Calculated properties

AlV3O9 [C2/c], (100) surface, on: cation, u: V 0 by r2SCAN+U with 0 eV on V -> adsorption energy E_ads of NH3 on a surface metal or metalloid cation -1.73 eV
Sr2FeTaO6 [P21/c], (001) surface by DFT (r2SCAN) -> adsorption energy E_ads of NH3 on a surface metal or metalloid cation -1.29 eV
melilite-type CoGe2O7Sr2(101) surface by r2SCAN+U -> adsorption energy E_ads of NH3 on a surface metal or metalloid cation -1.33 eV
CdCu2O4(101) surface [I41/a], on: cation by DFT (r2SCAN) -> adsorption energy E_ads of NH3 on a surface metal or metalloid cation -1.35 eV
Mn2In2O7 [Fd-3m], (211) surface by DFT (r2SCAN) -> adsorption energy E_ads of NH3 on a surface metal or metalloid cation -1.56 eV
Ba3NiO4(0001) surface [R-3c] by DFT (r2SCAN) -> adsorption energy E_ads of NH3 on a surface metal or metalloid cation -0.51 eV
ordoñezite (zinc antimonate), (100)-oriented surface by DFT (r2SCAN) -> adsorption energy E_ads of NH3 on a surface metal or metalloid cation -1.76 eV
LiMnO4Ti(001) surface [C2/c] by r2SCAN+U -> adsorption energy E_ads of NH3 on a surface metal or metalloid cation -0.93 eV
CuMg2O8V2(101) surface [P21/c] by r2SCAN+U -> adsorption energy E_ads of NH3 on a surface metal or metalloid cation -1.36 eV
perovskite ErO3V(121) surface by r2SCAN+U -> adsorption energy E_ads of NH3 on a surface metal or metalloid cation -1.39 eV
GeHf3O8(001) surface [I-42m] by DFT (r2SCAN) -> adsorption energy E_ads of NH3 on a surface metal or metalloid cation -1.20 eV
Ba2ZnUO6 [Fm-3m], (110) surface by DFT (r2SCAN) -> adsorption energy E_ads of NH3 on a surface metal or metalloid cation -0.73 eV